Crystal, Space group, System, Method, Remark, Result
monoclinic Tl₂HSeBr, #11, +2.4% biaxial strain in the (001) plane, r2SCAN+rVV10, -, average volume per atom 27.5 Å^3/atom
monoclinic RuLa₂KO₆, #12, -, SevenNet-l3i5 (machine-learned potential), not the ground state, ΔHf -2.27 eV atom⁻¹